[HSE06 on r2SCAN geometries] underdense amorphous InGaZnO₄ of density 5.53 g/cm³, Zn atom (bonded to 3 O and 1 H; to 4 O without the defect; 1.78 Å from the defect) at an O vacancy holding two H (charge 0; as two H on metals; the missing O was bonded to 2 In, 1 Ga and 1 Zn; nearest metals Ga at 1.7 Å, Zn at 2.1 Å, In at 2.5 Å, In at 2.8 Å and Ga at 2.9 Å) (remark: such values missed their lab check; a learned potential made the glass; the sign means little, as η is near 1): quadrupole coupling C_Q of ⁶⁷Zn = 25.0 MHz